{"compound": "Sc3As2Te", "space_group": "P63/mmc", "method": "r2SCAN", "resistivity at 300 K [μΩ cm]": 21.0}
{"compound": "AgAlSiTe4", "space_group": "No. 82", "method": "r2SCAN+rVV10 and r2SCAN", "remark": "signs depend on the cell's orientation", "piezoelectric strain coefficient (d14) [pC/N]": 2.6, "piezoelectric strain coefficient (d15) [pC/N]": 1.1, "piezoelectric strain coefficient (d31) [pC/N]": 0.7, "piezoelectric strain coefficient (d36) [pC/N]": 1.4}
{"compound": "H7IrK2", "space_group": "No. 15", "method": "r2SCAN", "nearest neighbours (Ir–H) [Å]": 1.61, "nearest neighbours (K–H) [Å]": 2.64}
{"compound": "Ho2SiO5", "space_group": "P21/c", "system": "at 300 K", "method": "r2SCAN", "frequency below which heat is carried in 100 nm grains (50%) [cm-1]": 66, "frequency below which heat is carried in 100 nm grains (90%) [cm-1]": 281}